First-principles data

Crystal  System  Theory  Remark  +1/0 trap level above the valence band edge of 4H-SiC [eV]
missing C atom near the interface of SiO2 on the polar faces of 4H-SiC  1.3 Å from the SiO2/4H-SiC(0001) interface (Si face, interface 1), on the SiC side, site bonded to 4 Si  HISS  one site in one model; the defect moves or rebonds away from this site; includes a wider rearrangement of the stack; the same calculation in HSE06 missed its lab check  1.92